DFT results

When CuAlPo2 (I-42d) is calculated with r2SCAN+rVV10, the rigidity modulus is 21 GPa and the E is 55 GPa.
We ran r²SCAN on sulvanite-type Cu3NbTe4 and found that its heat of formation is -0.4 eV atom⁻¹.
When DyGaO3 (Ia-3, no. 206) is calculated with a learned potential, on slabs that it relaxed and DFT didn't, the mean surface energy γ of the equilibrium morphology (slabs relaxed by ML force field, not by DFT) is 1.52 J m-2, the surface area share of the dominant form in the equilibrium morphology (slabs relaxed by ML potential, not DFT) is 34 %, the flatness of the equilibrium crystal shape from slabs relaxed with a machine-learning potential rather than DFT is 1, the equilibrium crystal shape (ECS) elongation from MLFF-relaxed slabs without DFT relaxation is 1 and the ECS sphericity from MLFF-relaxed slabs without DFT relaxation is 0.96.
When the (10-10) surface of PdCuSb2 (P-3m1) (slab: large) is calculated with r²SCAN, the r²SCAN adsorption energy of F is 0.04 eV.
We ran r2SCAN+rVV10 on Cs2AuGa7 (R-3m, no. 166) and found that its net magnetic moment μ is 0.0 μB/atom.
When BiIn3O6 (Ia-3, no. 206) (carriers: electrons) is calculated with HSE06, the smallest vertical energy difference, up to 5 eV, between the electron band and the next band near the conduction band edge in HSE06 is 0.78 eV.
When Ta3W4C3 (P-3m1, no. 164) is calculated with r²SCAN, the crystallographic density D_x is 16.32 g/cm^3, the ΔE vs. competing phases is 265 meV per atom, the atomisation energy per atom is 8.01 eV atom⁻¹ and the N(E_F) is 0.45 per eV per atom.
We ran r²SCAN on Na2GaAlO4 (I-4, no. 82) and found that its rigidity modulus is 37 GPa and its E is 96 GPa.
When the (10-11) surface of RbYS2 (R-3m, no. 166) is calculated with r2SCAN+rVV10, the surface energy σ is 0.7 J m-2.
We ran r²SCAN on La2WMoSb2O12 (P2_1, no. 4) and found that its heat of formation is -2.5 eV atom⁻¹.
When CdI (P-3m1, no. 164) (compare: mixture) is calculated with PBEsol, the V_0 (PBEsol) is 37.12 Å^3/atom and the PBEsol formation enthalpy ΔH_f at 0 K is -0.367 eV atom⁻¹.
We ran HSE06 on La3NbO7 (Cmcm, no. 63) and found that its computed bandgap energy is 4.3 eV. When La3NbO7 (phase not stated) is measured, the band gap is 3.9 eV (powder).
We ran r2SCAN+rVV10 on CsY18N18 (P4/mmm, no. 123) and found that its net magnetic moment μ is 0.0 μB/atom.
We ran r2SCAN+rVV10 on GdO (P3m1, no. 156) and found that its heat of formation is -3.1 eV atom⁻¹.
We ran r2SCAN+rVV10 on VO2F (C2/m, no. 12) and found that its crystallographic density D_x is 2.88 g/cm^3 and its atomisation energy per atom is 5.52 eV atom⁻¹.
We ran r²SCAN on Sm2YAu3Sb4 (I-42d, no. 122) (remark: 4f levels left out) and found that its computed bandgap energy is 0.7 eV.